First-principles data

- bare (110)-oriented tantalum surface, surface Ta atom (bonded to 10 Ta, and to Cl and Hf of the adsorbate; 0.1 Å above the adsorbate-free surface's top heavy atom) beside the adsorbed product of the step HfCl4 → HfCl3* + Cl*, coverage = 0.81/nm2: RPBE ΔSCF on r2SCAN+rVV10 geometries (remark: its lab check passed, but had no case like this; the product may have lower forms) Ta 4f7/2 core-level binding energy relative to EF (calibrated against one experimental peak) 22.04 eV, Ta 4f7/2 core-level shift with respect to the substrate line 0.47 eV
- TaN(100) (cubic, clean, distorted), surface Ta atom (bonded to H and 5 N; 0.6 Å below the adsorbate-free surface's top heavy atom; one of 3 alike) beside intact adsorbed trisilylamine, coverage = 0.65/nm2: r2SCAN ΔSCF on r2SCAN+rVV10 geometries (remark: its lab check passed, but had no case like this; the thin slab distorts; the surface is metastable, as it has a lower form; the slab is probably too thin, so it may be 0.4 eV off; its calibration, in a metal, may not carry over; at best metastable, as a reacted form is lower; a bond of the surface opens) Ta 4f7/2 core-level binding energy relative to EF (calibrated against one experimental peak) 23.70 eV